DFT results

When a (100) slab of orthorhombic ZrSi3O8 (Cmmm) (thickness t = 9.1 Å) is calculated with HSE06@PBE, the electron affinity χ is 4.19 eV. When a freestanding sheet of hafnium(IV) selenide is calculated with HSE06 hybrid DFT, the electron affinity χ is 4.77 eV. When a (100) slab of titanium(IV) oxide-B (thickness t = 17.6 Å) is calculated with GGA-PBE, the electron affinity χ is 4.74 eV. When TiO2 (phase not stated) is measured, the electron affinity is 3.9 eV. We ran HSE06 hybrid DFT on a freestanding sheet of monoclinic antimony(III) bromide (C2/m) (2L) and found that its electron affinity χ is 4.11 eV. When a freestanding sheet of ordered Ba0.25Sr0.75FI is calculated with PBE+D3(BJ) (remark: doubtful), the electron affinity χ is 2.32 eV. When a freestanding sheet of lead sulphide is calculated with DFT-LDA, the electron affinity χ is 3.07 eV. When a (11-20) slab of 2H-gallium(III) antimonide (thickness t = 8.6 Å) is calculated with GGA-PBE, the electron affinity χ is 3.62 eV. In the lab, GaSb (F-43m) shows an electron affinity of 4.06 eV (approximate value). We ran HSEsol on a sheet of Sb4SeTe5 (C2/m) (2 layers) and found that its electron affinity χ is 4.37 eV. When a (010) slab of orthorhombic GaIn2AsSb2 (Imm2) (thickness t = 13.5 Å) is calculated with HSE06 hybrid DFT, the electron affinity χ is 4.30 eV. When a (11-20) slab of Na3As-type trilithium phosphide (thickness t = 4.2 Å) is calculated with PBE+D3, the electron affinity χ is 2.35 eV. When Se substituting for Te (next to 2 Bi and 1 Sb) in a sheet of BiSbTe3 (1 in 12) is calculated with GGA-PBEsol (remark: doubtful), the electron affinity χ is 4.37 eV. When a (100) slab of tetragonal Sr2TiSnO6 (strontium titanium tin oxide) (I4/m) (thickness t = 8.3 Å) is calculated with DFT-LDA, the electron affinity χ is 4.10 eV. When a freestanding sheet of paraguanajuatite (bismuth triselenide) (1L nanosheet) is calculated with r²SCAN+D3(BJ), the electron affinity χ is 4.96 eV. When a freestanding sheet of tetragonal PtZnO2 (platinum zinc oxide) (P4/nmm) (3L) is calculated with LAK, the electron affinity χ is 4.73 eV. We ran DFT-LDA on a (010) slab of monoclinic ordered Hf0.5Zr0.5O2 (Pc) (thickness t = 5.0 Å) and found that its electron affinity χ is 4.04 eV. When a sheet of GeSSe (P3m1) (1 layer) is calculated with r2SCAN meta-GGA (remark: doubtful), the electron affinity χ is 5.53 eV. We ran HSEsol on a (010) slab of monoclinic ordered GeS0.5Se0.5 (Cm) (thickness t = 7.7 Å) and found that its electron affinity χ is 3.99 eV. We ran vdW-DF-C09 on a sheet of CdGeI4 (Pm) (3 layers) and found that its electron affinity χ is 4.00 eV. We ran DFT-LDA on a freestanding sheet of ordered Sb2Se1.5Te0.25S1.25 and found that its electron affinity χ is 4.69 eV. We ran r2SCAN meta-GGA on a (001) slab of scheelite-type yttrium orthoarsenate (I41/a) (thickness t = 11.1 Å) and found that its electron affinity χ is 3.15 eV. We ran rev-vdW-DF2 on a freestanding sheet of trigonal manganese diiodide (P-3m1) (3L) (remark: not the ground state) and found that its electron affinity χ is 4.63 eV. We ran GGA-PBE on a (11-20) slab of rhombohedral TlSbPBr (R3m) (thickness t = 7.9 Å) and found that its electron affinity χ is 3.07 eV. We ran GGA-PBEsol on the (100) surface of monoclinic GaAlO3 (C2/m) (17.7 Å film) and found that its electron affinity χ is 3.89 eV. We ran HSE06+D3(BJ) on a (111) slab of cubic argentous oxide (thickness t = 5.4 Å) and found that its electron affinity χ is 4.19 eV.